formula; space group; method; remark; energy relative to the composition-weighted average of ZrPt4Au4 and ZrPt4Hg4 in their I4/mmm forms [meV per atom]
Au3HgPt4Zr; Fmm2; r2SCAN; doubtful: the cell and its end members may not have kept one structure; -7.161